compound & space group & method & elastic constant C11 [GPa] & elastic constant C12 [GPa] & elastic constant C13 [GPa] & elastic constant C33 [GPa] & elastic constant C44 [GPa] \\
\hline
IrNi7Ge4 & P-3m1, #164 & SevenNet-0 (machine-learned potential) & 222.3 & 232.0 & 121.8 & 233.3 & 14.77 \\